{"compound": "BaSmIr", "space_group": "P-421m", "method": "r2SCAN", "formation energy per atom [eV atom⁻¹]": -0.52}
{"compound": "VLiSi2O6 pyroxene", "method": "PBE", "formation energy per atom [eV atom⁻¹]": -2.54}
{"compound": "CuRb2P3S9", "space_group": "P2_1", "method": "HSEsol", "formation energy per atom [eV atom⁻¹]": -0.64}
{"compound": "Ta4CN3", "space_group": "P-6m2", "method": "r2SCAN", "formation energy per atom [eV atom⁻¹]": -1.13}
{"compound": "alpha-YSF", "method": "PBE", "formation energy per atom [eV atom⁻¹]": -3.00}
{"compound": "Pb2Pd3S2", "space_group": "C2/c", "method": "r2SCAN", "formation energy per atom [eV atom⁻¹]": -0.49}
{"compound": "Nb2BaO6", "space_group": "P-3c1", "system": "no spin", "method": "r2SCAN", "formation energy per atom [eV atom⁻¹]": -3.12}
{"compound": "rhombohedral ErOF", "method": "r2SCAN", "formation energy per atom [eV atom⁻¹]": -4.27}
{"compound": "PbMo6Se6S2", "space_group": "P1", "method": "r2SCAN", "formation energy per atom [eV atom⁻¹]": -0.67}
{"compound": "Si3H3OBr7·H2O", "space_group": "P1", "method": "r2SCAN+D4", "formation energy per atom [eV atom⁻¹]": -0.87}
{"compound": "YPaO4", "space_group": "R-3m", "method": "r2SCAN", "formation energy per atom [eV atom⁻¹]": -4.01}
{"compound": "CdNi4Mn7F24", "space_group": "Cmm2", "method": "r2SCAN+U", "formation energy per atom [eV atom⁻¹]": -2.69}
{"compound": "β-TeI", "space_group": "C2/m", "expt.": "TeI (α, P-1): formation enthalpy = -0.0412 eV/atom (298.15 K, vapour pressure)", "method": "optB86b-vdW", "formation energy per atom [eV atom⁻¹]": -0.06}
{"compound": "FeMnLiO3", "space_group": "C222_1", "method": "HSE06", "formation energy per atom [eV atom⁻¹]": -1.93}
{"compound": "Ga3PSe3", "space_group": "Pc", "method": "r2SCAN", "formation energy per atom [eV atom⁻¹]": -0.65}
{"compound": "AlTi2ScGe", "space_group": "I4/mmm", "method": "PBE", "formation energy per atom [eV atom⁻¹]": -0.59}
{"compound": "Li3Fe4Se4", "space_group": "Cmm2", "method": "r2SCAN", "formation energy per atom [eV atom⁻¹]": -0.53}
{"compound": "MnPd2Cl6", "space_group": "P-31m", "method": "r2SCAN+U+rVV10", "formation energy per atom [eV atom⁻¹]": -0.92}
{"compound": "AlFe3O6", "space_group": "R3", "method": "PBE", "formation energy per atom [eV atom⁻¹]": -1.65}
{"compound": "ScRb2SbS4", "space_group": "R-3m", "method": "r2SCAN+rVV10", "formation energy per atom [eV atom⁻¹]": -1.39}
{"compound": "Mn7O12", "space_group": "P-1", "method": "r2SCAN+U", "formation energy per atom [eV atom⁻¹]": -1.91}
{"compound": "CoLiSiO4", "space_group": "Imma", "method": "r2SCAN", "formation energy per atom [eV atom⁻¹]": -2.28}
{"compound": "CsAs3O4Cl2", "space_group": "C2", "method": "r2SCANh", "formation energy per atom [eV atom⁻¹]": -1.41}
{"compound": "KPdSe", "space_group": "P63/mmc", "method": "r2SCAN", "formation energy per atom [eV atom⁻¹]": -0.76}
{"compound": "B3PS3", "space_group": "C2221", "method": "r2SCAN", "formation energy per atom [eV atom⁻¹]": -0.41}
{"compound": "RuAl2", "space_group": "Fddd", "method": "PBE", "formation energy per atom [eV atom⁻¹]": -0.69}
{"compound": "Mg8Tb", "space_group": "P-3m1", "system": "no spin", "method": "PBE", "formation energy per atom [eV atom⁻¹]": -0.01}
{"compound": "ZnSrGe", "space_group": "P6_3/mmc", "method": "PBE", "formation energy per atom [eV atom⁻¹]": -0.54}
{"compound": "YbLiSb", "space_group": "P-62m", "method": "r2SCAN", "formation energy per atom [eV atom⁻¹]": -1.06}
{"compound": "NbTi", "space_group": "Cmmm", "method": "PBE", "formation energy per atom [eV atom⁻¹]": 0.04}
{"compound": "W15V3P2", "space_group": "I-4m2", "system": "no spin", "method": "r2SCAN", "formation energy per atom [eV atom⁻¹]": -0.17}
{"compound": "TaHfYO6", "space_group": "Pc", "method": "r2SCAN", "formation energy per atom [eV atom⁻¹]": -3.60}